First-principles data

Ga$_{2}$Al$_{4}$O$_{9}$ (C2/m) was studied in r²SCAN, where its bulk modulus K equals 197 GPa.

olivine-type Mg$_{2}$GeSe$_{4}$ was studied in r2SCAN+rVV10, where its bulk modulus K equals 50 GPa.

Zr$_{3}$Tc$_{2}$Pd (P4/mmm) was studied in r²SCAN, where its bulk modulus K equals 168 GPa.

Within r²SCAN, Ca$_{2}$ZnN (Cmcm) is found to have a bulk modulus K of 47 GPa.